Formula	System	Theory	Remark	¹⁷O NMR quadrupolar coupling parameter C_Q [MHz]	Asymmetry ηQ of the quadrupole coupling tensor
amorphous phase of InGaZnO₄ (3 K/ps quench)	O atom (bonded to 1 In, 1 Ga and 2 Zn; 3.25 Å from the defect) at an O vacancy (charge +2; the missing O was bonded to 2 In, 1 Ga and 1 Zn; nearest metals In at 2.3 Å, Zn at 2.4 Å, In at 2.4 Å, Ga at 2.7 Å and Zn at 3.2 Å)	r²SCAN	such values missed their lab check; a learned potential made the glass	1.28	0.73